Relaxed structures from a DFT study of O on P's site at the perfect screw dislocation in InP (F-43m)

They can include metastable forms and reference structures, such as a clean host or a free molecule. Learned potentials proposed many of the starting structures, and made any amorphous part.

The defect in the dipole's cell (In288OP287, charge -1), relaxed in r2SCAN:
576
Lattice="22.1075 -20.4519 2.0873 21.4886 20.4519 -2.0897 0 0 16.707" pbc="T T T"
In 31.322 10.633 -1.017
P 14.389 9.746 -0.827
P 28.901 9.827 -0.796
In 14.388 7.187 -0.718
P 26.501 6.414 -0.6
P 21.651 9.802 -0.569
In 16.802 10.596 -0.645
In 24.062 10.673 -0.61
P 16.801 13.15 -0.618
In 26.463 14.106 -0.636
P 19.254 6.373 -0.545
In 21.663 7.244 -0.52
P 24.053 13.233 -0.539
In 19.204 14.025 -0.515
In 19.286 3.82 -0.383
P 19.185 16.579 -0.353
In 21.581 17.464 -0.326
In 35.067 0.303 -0.027
In 42.338 0.413 0.016
P 21.479 20.01 -0.032
In 6.017 0.498 0.109
In 31.326 0.516 0.338
P 26.758 -3.8 0.405
In 14.7 -3.077 0.411
P 5.915 3.038 0.417
In 29.172 -2.911 0.498
In 37.396 3.749 0.473
P 12.349 -4.05 0.738
P 35.013 2.844 0.694
In 8.323 3.852 0.678
P 31.635 -7.2 0.849
In 12.286 -6.57 0.821
P 8.328 6.419 0.78
In 32.555 7.22 0.932
P 10.749 9.783 1.009
P 32.553 9.787 1.037
In 10.745 7.219 1.126
P 9.839 -7.256 1.187
In 34.029 -6.33 1.206
In 13.173 10.597 1.233
P 33.995 -3.749 1.281
P 30.112 6.51 1.273
In 27.698 10.693 1.323
P 13.231 2.892 1.377
In 30.126 3.976 1.363
P 15.614 6.344 1.407
P 27.698 13.259 1.414
P 11.151 -0.614 1.522
In 18.027 7.201 1.526
In 25.291 7.273 1.491
P 18.02 9.758 1.458
P 25.283 9.834 1.465
In 20.429 10.631 1.519
In 15.583 13.997 1.462
P 4.944 -3.785 1.645
In 36.429 -3.034 1.639
In 7.341 -2.878 1.566
In 15.629 3.784 1.578
P 22.88 6.401 1.574
P 20.419 13.188 1.571
In 22.825 14.062 1.568
P 20.499 2.963 1.736
P 27.743 3.018 1.652
In 22.903 3.844 1.729
P 22.792 16.616 1.744
In 13.462 0.383 2.002
In 27.714 0.452 1.996
P 18.205 -0.468 2.107
P 36.311 -0.496 2.055
P 25.336 -0.416 2.07
In 20.599 0.418 2.051
In 38.718 0.39 2.106
In 2.37 0.454 2.082
P 7.233 -0.356 2.175
P 20.793 -17.49 2.405
In 23.194 -16.604 2.413
P 23.105 -3.837 2.386
In 18.287 -3.018 2.381
In 25.509 -2.951 2.44
P 15.887 -3.896 2.525
P 38.658 2.928 2.517
In 4.712 3.876 2.522
P 23.176 -14.048 2.564
In 18.325 -13.263 2.612
In 25.584 -13.175 2.643
In 20.735 -9.826 2.614
P 20.729 -7.268 2.557
In 23.137 -6.39 2.562
P 15.919 -14.135 2.723
P 18.328 -10.701 2.671
P 25.589 -10.615 2.668
P 28.007 -7.175 2.715
In 15.896 -6.453 2.665
P 30.463 -3.742 2.698
In 11.039 -3.022 2.699
In 27.997 -9.733 2.809
P 9.551 3.124 2.839
In 13.487 -9.865 2.889
P 13.492 -7.307 2.924
In 30.428 -6.312 2.895
In 33.788 3.789 2.856
P 33.782 6.357 2.976
In 9.482 0.588 3.089
In 31.254 0.63 3.197
In 31.334 10.667 3.163
P 35.286 -7.303 3.268
In 8.629 -6.335 3.32
P 11.983 6.348 3.266
P 31.351 3.168 3.438
In 11.987 3.777 3.39
In 28.901 7.309 3.398
P 14.384 9.758 3.368
P 28.906 9.866 3.401
P 8.665 -3.759 3.518
In 32.852 -2.987 3.466
In 14.395 7.197 3.467
In 16.801 10.6 3.534
In 26.462 14.092 3.535
P 19.246 6.354 3.633
P 26.496 6.442 3.582
P 21.649 9.791 3.606
In 24.06 10.662 3.568
P 16.797 13.156 3.562
P 24.052 13.222 3.635
P 37.691 -3.904 3.692
P 16.855 2.922 3.717
In 26.517 3.884 3.714
In 21.656 7.232 3.655
In 19.202 14.03 3.666
In 3.703 -2.951 3.78
In 40.083 -3.019 3.836
P 24.115 3.005 3.836
In 19.268 3.797 3.799
P 19.177 16.585 3.832
In 21.573 17.471 3.86
P 40.011 -0.472 4.13
P 29.016 -0.342 4.095
In 16.904 0.384 4.135
In 24.173 0.459 4.139
P 14.463 -0.487 4.249
P 3.526 -0.415 4.164
P 21.799 -0.445 4.159
In 42.395 0.417 4.174
In 5.899 0.456 4.25
P 21.46 20.016 4.18
In 35.266 0.385 4.258
P 24.419 -17.451 4.482
In 19.571 -16.649 4.523
P 19.499 -3.874 4.48
In 21.898 -2.991 4.456
In 19.522 -6.428 4.643
P 26.745 -3.78 4.576
In 14.638 -3.034 4.587
P 5.938 3.019 4.597
P 19.554 -14.09 4.684
P 26.799 -14.02 4.737
In 21.959 -13.212 4.661
P 21.957 -10.653 4.705
In 24.366 -9.777 4.743
P 17.119 -7.302 4.739
P 24.361 -7.219 4.671
In 29.146 -2.865 4.655
P 32.95 -0.604 4.686
In 37.431 3.775 4.659
In 14.711 -13.281 4.846
In 17.121 -9.859 4.774
In 26.772 -6.337 4.768
In 29.207 -13.167 4.922
P 14.717 -10.725 4.936
P 29.208 -10.612 4.913
P 12.197 -3.778 4.889
P 35.035 2.895 4.865
In 8.322 3.965 4.9
P 31.637 -7.246 5.023
In 12.234 -6.374 4.991
P 8.313 6.498 4.972
In 31.63 -9.802 5.144
In 32.544 7.216 5.109
P 10.751 9.793 5.191
P 32.548 9.784 5.212
In 10.752 7.232 5.302
P 9.836 -7.215 5.37
In 34.087 -6.556 5.37
P 34.153 -4.04 5.423
In 13.176 10.591 5.449
P 30.117 6.45 5.46
In 27.684 10.699 5.514
P 13.213 2.829 5.59
In 30.114 3.89 5.566
P 15.607 6.318 5.589
P 18.019 9.751 5.633
P 25.275 9.83 5.649
P 27.679 13.256 5.603
In 7.365 -2.924 5.718
In 18.021 7.191 5.702
In 25.283 7.27 5.68
In 20.43 10.627 5.694
P 20.426 13.186 5.745
In 15.588 13.985 5.653
In 22.833 14.065 5.742
P 4.953 -3.804 5.815
In 36.5 -3.076 5.801
P 27.71 3.049 5.822
In 15.616 3.752 5.769
P 22.874 6.403 5.755
P 20.502 2.964 5.914
In 22.906 3.847 5.912
P 22.808 16.622 5.914
In 9.458 0.552 6.043
In 27.773 0.506 6.126
P 18.201 -0.478 6.211
P 36.559 -0.544 6.215
P 25.385 -0.397 6.244
In 20.589 0.416 6.208
P 7.117 -0.416 6.301
In 38.89 0.391 6.283
In 2.364 0.454 6.304
In 13.358 0.345 6.435
In 18.272 -3.023 6.543
P 20.806 -17.489 6.583
In 23.202 -16.606 6.588
P 23.115 -3.828 6.574
In 25.518 -2.934 6.625
P 23.183 -14.049 6.741
P 20.735 -7.26 6.742
In 23.144 -6.383 6.745
P 15.875 -3.909 6.659
P 38.686 2.921 6.691
In 4.709 3.878 6.677
In 18.336 -13.25 6.792
In 25.588 -13.175 6.822
P 25.583 -10.619 6.844
In 20.742 -9.818 6.796
In 15.893 -6.464 6.826
P 30.405 -3.798 6.832
P 15.93 -14.116 6.913
P 18.334 -10.69 6.856
P 27.989 -7.203 6.883
P 32.959 -0.628 6.938
In 13.482 -9.866 7.029
In 27.996 -9.76 6.979
P 13.48 -7.307 7.022
P 9.54 2.989 6.969
In 33.747 3.763 7.045
In 30.405 -6.353 7.054
In 11.044 -3.13 7.132
P 33.767 6.337 7.149
In 31.322 10.64 7.345
In 32.844 -3.143 7.383
P 11.968 6.345 7.44
P 35.286 -7.311 7.52
In 8.608 -6.354 7.514
In 11.939 3.779 7.543
P 11.151 -0.612 7.612
P 31.338 3.004 7.603
In 14.391 7.175 7.648
In 28.9 7.287 7.568
P 14.393 9.732 7.556
P 28.898 9.843 7.577
P 8.615 -3.794 7.733
In 16.806 10.589 7.713
In 24.061 10.674 7.748
P 16.807 13.143 7.744
In 26.463 14.107 7.723
P 19.254 6.373 7.812
P 26.494 6.427 7.767
In 21.662 7.245 7.837
P 21.651 9.802 7.787
P 24.053 13.234 7.818
In 19.209 14.021 7.842
P 37.688 -3.918 7.899
In 3.72 -2.939 7.949
P 16.887 2.934 7.902
In 26.524 3.869 7.929
In 40.074 -3.023 8.029
P 24.116 3.001 8.022
In 19.286 3.82 7.976
P 19.188 16.573 8.007
In 21.583 17.46 8.032
In 35.138 0.3 8.197
P 3.619 -0.399 8.346
P 21.787 -0.433 8.34
P 28.886 -0.414 8.259
In 17.105 0.406 8.311
In 24.189 0.453 8.316
P 21.486 20.005 8.34
P 14.772 -0.533 8.403
P 39.972 -0.485 8.395
In 42.354 0.413 8.394
In 31.23 0.545 8.406
In 6.019 0.499 8.465
In 21.886 -2.981 8.632
P 24.414 -17.447 8.667
In 19.588 -16.638 8.703
P 19.482 -3.865 8.655
In 21.967 -13.21 8.837
In 19.511 -6.422 8.821
P 26.752 -3.797 8.753
In 14.702 -3.076 8.768
In 29.164 -2.912 8.846
P 5.916 3.039 8.773
In 37.398 3.73 8.816
P 19.563 -14.085 8.86
P 26.803 -14.016 8.918
P 21.962 -10.653 8.883
In 24.371 -9.779 8.924
P 17.102 -7.293 8.92
P 24.365 -7.223 8.85
In 26.775 -6.348 8.945
In 14.693 -13.269 9.027
In 17.106 -9.855 8.954
P 35.004 2.807 9.004
In 8.324 3.855 9.033
In 29.205 -13.142 9.134
P 14.69 -10.701 9.113
P 29.212 -10.588 9.103
P 12.35 -4.048 9.094
P 8.329 6.423 9.136
P 31.632 -7.214 9.197
In 12.287 -6.568 9.178
In 31.638 -9.778 9.327
In 32.555 7.209 9.291
P 10.749 9.79 9.367
P 32.551 9.777 9.394
P 9.839 -7.251 9.545
In 34.04 -6.391 9.549
In 10.746 7.225 9.482
P 34.033 -3.818 9.576
P 30.127 6.449 9.63
In 13.167 10.617 9.602
P 13.231 2.893 9.733
In 30.163 3.902 9.731
In 27.695 10.697 9.693
P 15.615 6.343 9.772
P 18.021 9.759 9.819
P 25.281 9.837 9.826
P 27.698 13.262 9.776
In 15.582 14.006 9.813
In 7.343 -2.877 9.922
P 11.15 -0.613 9.875
In 15.629 3.783 9.937
P 22.877 6.403 9.933
In 18.027 7.202 9.883
In 25.286 7.277 9.858
In 20.429 10.631 9.876
P 20.418 13.187 9.93
In 22.824 14.062 9.925
P 4.945 -3.785 10.002
In 36.449 -3.028 9.957
P 27.76 3.004 10.003
P 20.501 2.964 10.096
In 22.904 3.846 10.095
P 22.792 16.615 10.102
P 36.191 -0.52 10.402
P 25.391 -0.409 10.44
In 13.46 0.384 10.357
In 20.603 0.419 10.424
In 27.788 0.443 10.385
In 2.374 0.456 10.443
P 18.207 -0.468 10.469
P 7.237 -0.355 10.53
In 38.623 0.353 10.466
P 23.114 -3.834 10.743
In 18.287 -3.018 10.74
P 20.798 -17.489 10.772
In 23.198 -16.6 10.774
In 25.521 -2.949 10.801
P 23.18 -14.043 10.923
P 20.732 -7.268 10.912
In 23.14 -6.388 10.919
P 15.887 -3.898 10.882
P 38.621 2.896 10.875
In 4.714 3.882 10.878
In 18.322 -13.271 10.965
In 25.588 -13.168 11
P 18.327 -10.707 11.026
P 25.597 -10.605 11.024
In 20.735 -9.828 10.969
In 15.895 -6.455 11.023
P 30.489 -3.698 11.029
P 15.914 -14.151 11.073
P 28.025 -7.155 11.065
In 11.039 -3.021 11.054
In 13.486 -9.871 11.248
In 28.006 -9.716 11.162
In 30.45 -6.279 11.238
P 9.553 3.128 11.193
In 33.781 3.749 11.203
P 13.491 -7.312 11.281
In 31.466 0.41 11.263
P 33.78 6.319 11.324
In 9.485 0.591 11.443
In 31.332 10.656 11.52
P 35.275 -7.277 11.646
P 11.983 6.355 11.621
In 8.629 -6.335 11.678
In 32.898 -2.866 11.663
In 11.988 3.782 11.744
P 14.379 9.776 11.73
P 31.398 2.962 11.759
In 14.392 7.211 11.826
In 28.918 7.27 11.753
P 28.911 9.835 11.754
P 8.665 -3.759 11.873
P 26.503 6.428 11.936
In 16.799 10.611 11.889
In 24.057 10.665 11.925
P 16.789 13.166 11.919
In 26.46 14.096 11.892
P 37.673 -3.898 12.041
O 33.096 -0.764 11.971
P 19.245 6.355 11.989
In 21.653 7.234 12.012
P 21.647 9.792 11.963
P 24.051 13.223 11.992
In 19.196 14.034 12.021
In 3.702 -2.95 12.136
P 16.855 2.92 12.073
In 26.537 3.868 12.071
In 40.067 -3.023 12.188
P 24.13 2.999 12.192
In 19.266 3.798 12.154
P 19.163 16.588 12.187
In 21.562 17.47 12.213
P 29.204 -0.358 12.43
P 39.969 -0.477 12.473
P 3.532 -0.415 12.521
P 21.83 -0.443 12.518
In 16.898 0.382 12.491
In 42.36 0.412 12.526
In 24.218 0.452 12.511
P 21.452 20.016 12.52
P 14.458 -0.489 12.604
In 5.904 0.458 12.604
In 34.878 0.189 12.659
P 24.422 -17.45 12.841
P 19.505 -3.876 12.835
In 21.906 -2.99 12.813
In 19.54 -16.667 12.881
P 26.772 -3.777 12.928
In 14.635 -3.036 12.942
P 19.54 -14.106 13.04
In 21.948 -13.219 13.017
P 24.371 -7.217 13.024
In 19.522 -6.432 12.998
In 29.183 -2.873 13.028
P 5.942 3.022 12.95
In 37.339 3.679 13.016
P 26.805 -14.013 13.093
P 21.955 -10.658 13.059
In 17.116 -9.87 13.13
In 24.366 -9.777 13.098
P 17.118 -7.311 13.094
In 26.784 -6.333 13.123
In 14.707 -13.307 13.204
P 12.195 -3.782 13.243
P 34.925 2.768 13.229
In 29.212 -13.152 13.277
P 14.713 -10.747 13.291
P 29.217 -10.594 13.267
In 12.232 -6.379 13.346
In 8.325 3.972 13.253
P 8.317 6.506 13.324
P 31.638 -7.205 13.374
In 31.636 -9.767 13.496
In 32.546 7.186 13.465
P 10.749 9.813 13.541
P 32.547 9.759 13.562
P 9.834 -7.224 13.725
In 34.056 -6.401 13.699
P 34.077 -3.854 13.749
In 10.755 7.249 13.653
P 30.138 6.36 13.792
In 13.159 10.657 13.788
P 13.213 2.829 13.942
In 30.172 3.772 13.912
P 15.608 6.32 13.938
In 27.686 10.692 13.858
In 25.285 7.264 14.029
P 18.018 9.755 13.985
P 25.276 9.825 14
In 20.428 10.63 14.048
P 27.679 13.25 13.952
In 15.572 14.008 14.006
In 36.48 -3.049 14.149
In 7.365 -2.923 14.072
In 15.614 3.754 14.121
P 22.874 6.401 14.106
In 18.02 7.195 14.055
P 20.423 13.189 14.098
In 22.83 14.068 14.095
P 4.953 -3.801 14.17
P 27.739 3.016 14.168
P 20.504 2.962 14.264
In 22.908 3.846 14.259
P 22.805 16.624 14.265
In 9.459 0.555 14.396
In 27.918 0.479 14.486
P 18.202 -0.481 14.56
P 36.42 -0.535 14.565
P 25.482 -0.394 14.595
In 20.589 0.414 14.552
In 38.779 0.368 14.598
P 7.12 -0.415 14.656
In 2.358 0.454 14.652
In 13.354 0.345 14.789
P 20.789 -17.494 14.937
In 23.189 -16.609 14.94
P 23.13 -3.828 14.926
In 18.272 -3.027 14.895
P 15.875 -3.914 15.011
In 25.539 -2.934 14.977
P 38.649 2.903 15.046
In 4.708 3.878 15.027
P 23.179 -14.051 15.094
In 18.299 -13.288 15.147
In 20.729 -9.832 15.149
P 20.736 -7.27 15.095
In 23.146 -6.386 15.097
In 25.587 -13.171 15.175
P 18.321 -10.719 15.209
P 25.59 -10.613 15.197
P 28.009 -7.185 15.24
In 15.89 -6.47 15.179
P 30.456 -3.749 15.202
P 15.893 -14.187 15.268
In 28.003 -9.743 15.334
P 9.542 2.992 15.321
In 13.478 -9.88 15.382
P 13.477 -7.318 15.375
In 30.425 -6.303 15.415
P 32.998 -0.386 15.433
In 33.708 3.723 15.431
In 11.042 -3.13 15.485
P 33.763 6.312 15.509
In 32.86 -2.869 15.773
P 11.968 6.349 15.789
P 35.251 -7.229 15.85
In 8.607 -6.357 15.866
In 11.94 3.782 15.893
In 28.91 7.266 15.881
P 11.149 -0.613 15.966
P 31.319 2.967 16.032
P 8.614 -3.797 16.086
P 37.659 -3.898 16.259
In 3.717 -2.937 16.302
P 16.887 2.933 16.251
In 26.532 3.854 16.265
In 40.053 -3.02 16.383
P 24.119 2.996 16.363
In 24.197 0.446 16.63
P 39.949 -0.475 16.698
P 3.616 -0.398 16.694
P 21.792 -0.436 16.675
P 28.962 -0.404 16.677
In 17.103 0.404 16.658
P 14.771 -0.535 16.752
P 24.412 -17.448 17.015
P 19.483 -3.868 17.004
In 21.888 -2.984 16.978
In 19.554 -16.653 17.052
P 19.549 -14.096 17.212
In 21.955 -13.218 17.187
P 21.957 -10.66 17.234
P 24.365 -7.227 17.203
In 19.509 -6.425 17.171
P 26.804 -14.016 17.268
In 17.101 -9.863 17.304
In 24.366 -9.783 17.274
P 17.101 -7.299 17.271
In 26.776 -6.35 17.298
In 14.682 -13.286 17.378
In 29.206 -13.138 17.486
P 14.687 -10.713 17.464
P 29.215 -10.584 17.456
In 31.64 -9.765 17.681
